First-principles data

* TiRuOsGe (#216): r²SCAN G-modulus 135 GPa, Young's modulus of elasticity 345 GPa
* HfPt₅Zn₂ (#139): r²SCAN G-modulus 85 GPa, Young's modulus of elasticity 226 GPa
* TmVTeO₆ (#113): r2SCAN+rVV10 G-modulus 32 GPa, Young's modulus of elasticity 86 GPa
* ReBeB (#62): r²SCAN G-modulus 201.2 GPa, Young's modulus of elasticity 495 GPa
* elpasolite Cs₂KCoF₆: r²SCAN G-modulus 21 GPa, Young's modulus of elasticity 55 GPa
* Li₆Cd₃As₄ (#25): r²SCAN G-modulus 33 GPa, Young's modulus of elasticity 80 GPa
* BaPbF₄ (#123): r²SCAN G-modulus 25 GPa, Young's modulus of elasticity 67 GPa
* Os₃As₂P₄ (#31): r²SCAN G-modulus 157 GPa, Young's modulus of elasticity 375 GPa
* CaMnSi (P4/nmm): r²SCAN G-modulus 45 GPa, Young's modulus of elasticity 108 GPa
* KLi₂YBi₂ (#164): r²SCAN G-modulus 20.4 GPa, Young's modulus of elasticity 48 GPa
* NaNiAs (P63/mmc): r²SCAN G-modulus 21 GPa, Young's modulus of elasticity 55 GPa
* Th₂GeSi (#8): r²SCAN G-modulus 44 GPa, Young's modulus of elasticity 115 GPa
* Y₂ScCu₃Al₃ (#38): r²SCAN G-modulus 50 GPa, Young's modulus of elasticity 126 GPa
* LiCrO₂ (#141): r²SCAN G-modulus 124 GPa, Young's modulus of elasticity 296 GPa
* GdTaIr₂Sb₂ (#122): r²SCAN G-modulus 68 GPa, Young's modulus of elasticity 177 GPa
* Tm₃Ni₇B₂ (#166): PBE G-modulus 67.8 GPa, Young's modulus of elasticity 175 GPa
* YMgAg (P-62m): r²SCAN G-modulus 19 GPa, Young's modulus of elasticity 52 GPa
* TlAl₂AsO₆ (#147): r2SCAN+rVV10 G-modulus 33 GPa, Young's modulus of elasticity 82.4 GPa
* TlInSnTe₄ (#82): r2SCAN+rVV10 G-modulus 9 GPa, Young's modulus of elasticity 23 GPa
* Pt₈In₂Si (#123): r²SCAN G-modulus 69 GPa, Young's modulus of elasticity 189 GPa
* Tl3AlF6 (R-3): r2SCAN+rVV10 G-modulus 5 GPa, Young's modulus of elasticity 15 GPa
* Cu₂BrCl (#129): r2SCAN+rVV10 G-modulus 11 GPa, Young's modulus of elasticity 29 GPa
* LuZrHgGa₂ (#127), non-spin-polarized: r²SCAN G-modulus 46 GPa, Young's modulus of elasticity 119 GPa
* TiCuGa (#194), non-spin-polarized: r²SCAN G-modulus 77 GPa, Young's modulus of elasticity 194 GPa